Computed values

Within r²SCAN+rVV10, a-C₀.₆₉H₀.₁₃Si₀.₁₁O₀.₀₇ (ρ = 2.649 g/cm³) (remark: a learned potential made the glass) is found to have an elastic modulus (E) of 298 GPa, an average number of nearest neighbors per atom of 3.38, a mean bond distance of 1.583 angstrom, an E_form of 0.100 eV atom⁻¹ and a hydrostatic pressure P of 7.7 GPa.
Within r²SCAN+rVV10, a-Si-C (46 at.% C, balance Si, ρ = 2.662 g/cm³) (remark: a learned potential made the glass) is found to have an elastic modulus (E) of 248 GPa, a mean bond distance of 1.964 angstrom and an E_form of 0.188 eV atom⁻¹.
amorphous Si62C38 at 2.430 g/cm³ was studied in r²SCAN+rVV10 (remark: a learned potential made the glass), where its elastic modulus (E) equals 171 GPa, its mean bond distance equals 2.034 angstrom, its E_form equals 0.266 eV atom⁻¹ and its hydrostatic pressure P equals -6.9 GPa.
Within r²SCAN+rVV10, amorphous silicon-carbon-nitrogen-hydrogen (23 at.% Si, 29 at.% C, 25 at.% N and 23 at.% H, ρ = 2.001 g/cm³) (remark: a learned potential made the glass) is found to have an elastic modulus (E) of 104 GPa, an average number of nearest neighbors per atom of 3.31, a mean bond distance of 1.705 angstrom, an E_form of -0.265 eV atom⁻¹ and a hydrostatic pressure P of -2.2 GPa.
amorphous silicon-nitrogen-hydrogen (72 at.% Si, 5 at.% N and 23 at.% H, ρ = 2.150 g/cm³) was studied in r²SCAN+rVV10 (remark: a learned potential made the glass), where its elastic modulus (E) equals 85.5 GPa, its average number of nearest neighbors per atom equals 3.93, its mean bond distance equals 2.282 angstrom, its E_form equals 0.128 eV atom⁻¹ and its hydrostatic pressure P equals 1.9 GPa.
Within r²SCAN+rVV10, amorphous silicon-nitrogen-hydrogen (39 at.% Si, 34 at.% N and 27 at.% H, ρ = 2.230 g/cm³) (remark: a learned potential made the glass) is found to have an elastic modulus (E) of 103 GPa, a mean bond distance of 1.815 angstrom, an E_form of -0.611 eV atom⁻¹ and a hydrostatic pressure P of 0.11 GPa.
amorphous silicon-carbon-nitrogen-hydrogen (49 at.% Si, 23 at.% C, 19 at.% N and 9 at.% H, ρ = 2.643 g/cm³) was studied in r²SCAN+rVV10 (remark: a learned potential made the glass), where its elastic modulus (E) equals 216 GPa, its mean bond distance equals 1.918 angstrom, its E_form equals -0.233 eV atom⁻¹ and its hydrostatic pressure P equals -5.6 GPa.
Within r²SCAN+rVV10, a-B₀.₇₇N₀.₂₃ (ρ = 1.759 g/cm³) (remark: a learned potential made the glass) is found to have an elastic modulus (E) of 167 GPa, an average number of nearest neighbors per atom of 4.16, a mean bond distance of 1.665 angstrom, an E_form of -0.173 eV atom⁻¹ and a hydrostatic pressure P of -4.8 GPa.
Within r²SCAN+rVV10, amorphous silicon-hydrogen (58 at.% Si and 42 at.% H, ρ = 1.839 g/cm³) (remark: a learned potential made the glass) is found to have an elastic modulus (E) of 51.4 GPa, an average number of nearest neighbors per atom of 3.99, a mean bond distance of 2.343 angstrom, an E_form of 0.170 eV atom⁻¹ and a hydrostatic pressure P of 1.1 GPa.
Within r²SCAN+rVV10, amorphous silicon-carbon-hydrogen (5 at.% Si, 66 at.% C and 29 at.% H, ρ = 1.727 g/cm³) (remark: a learned potential made the glass) is found to have an elastic modulus (E) of 101 GPa, an average number of nearest neighbors per atom of 3.23, a mean bond distance of 1.517 angstrom, an E_form of 0.253 eV atom⁻¹ and a hydrostatic pressure P of -0.63 GPa.
amorphous silicon-nitrogen-hydrogen (38 at.% Si, 29 at.% N and 33 at.% H, ρ = 2.060 g/cm³) was studied in r²SCAN+rVV10 (remark: a learned potential made the glass), where its elastic modulus (E) equals 75.6 GPa, its mean bond distance equals 1.847 angstrom, its E_form equals -0.510 eV atom⁻¹ and its hydrostatic pressure P equals -0.25 GPa.
Within r²SCAN+rVV10, amorphous C78Si22 at 2.014 g/cm³ (remark: a learned potential made the glass) is found to have an elastic modulus (E) of 159 GPa, an average number of nearest neighbors per atom of 3.23, a mean bond distance of 1.679 angstrom, an E_form of 0.581 eV atom⁻¹ and a hydrostatic pressure P of -3.5 GPa.
Within r²SCAN+rVV10, a-C-Si-N (31 at.% Si and 5 at.% N, balance C, ρ = 2.458 g/cm³) (remark: a learned potential made the glass) is found to have an elastic modulus (E) of 211 GPa, an average number of nearest neighbors per atom of 3.45, a mean bond distance of 1.752 angstrom, an E_form of 0.360 eV atom⁻¹ and a hydrostatic pressure P of -3.7 GPa.
Within r²SCAN+rVV10, amorphous C45N28Si27 at 2.998 g/cm³ (remark: a learned potential made the glass) is found to have an elastic modulus (E) of 313 GPa, an average number of nearest neighbors per atom of 3.47, a mean bond distance of 1.662 angstrom, an E_form of -0.179 eV atom⁻¹ and a hydrostatic pressure P of 6.2 GPa.
a-Si-N (43 at.% N, balance Si, ρ = 2.537 g/cm³) was studied in r²SCAN+rVV10 (remark: a learned potential made the glass), where its elastic modulus (E) equals 176 GPa, its average number of nearest neighbors per atom equals 3.50, its mean bond distance equals 1.928 angstrom, its E_form equals -0.667 eV atom⁻¹ and its hydrostatic pressure P equals -5.6 GPa.
Within r²SCAN+rVV10, a-Si-N-C (31 at.% N and 15 at.% C, balance Si, ρ = 2.552 g/cm³) (remark: a learned potential made the glass) is found to have an elastic modulus (E) of 191 GPa, a mean bond distance of 1.921 angstrom, an E_form of -0.394 eV atom⁻¹ and a hydrostatic pressure P of -7.4 GPa.
amorphous silicon-carbon-hydrogen (11 at.% Si, 72 at.% C and 17 at.% H, ρ = 2.152 g/cm³) was studied in r²SCAN+rVV10 (remark: a learned potential made the glass), where its elastic modulus (E) equals 178 GPa, its average number of nearest neighbors per atom equals 3.33, its mean bond distance equals 1.593 angstrom, its E_form equals 0.384 eV atom⁻¹ and its hydrostatic pressure P equals 1.6 GPa.
amorphous Si59N41 at 2.757 g/cm³ was studied in r²SCAN+rVV10 (remark: a learned potential made the glass), where its elastic modulus (E) equals 193 GPa, its average number of nearest neighbors per atom equals 3.59, its mean bond distance equals 1.940 angstrom, its E_form equals -0.629 eV atom⁻¹ and its hydrostatic pressure P equals -0.40 GPa.
a-Si-N (18 at.% N, balance Si, ρ = 2.454 g/cm³) was studied in r²SCAN+rVV10 (remark: a learned potential made the glass), where its elastic modulus (E) equals 133 GPa, its average number of nearest neighbors per atom equals 3.80, its mean bond distance equals 2.193 angstrom, its E_form equals -0.0826 eV atom⁻¹ and its hydrostatic pressure P equals -0.75 GPa.
Within r²SCAN+rVV10, a-Si-N-B (12 at.% N and 8 at.% B, balance Si, ρ = 2.483 g/cm³) (remark: a learned potential made the glass) is found to have an elastic modulus (E) of 129 GPa, a mean bond distance of 2.191 angstrom, an E_form of 0.0707 eV atom⁻¹ and a hydrostatic pressure P of 1.1 GPa.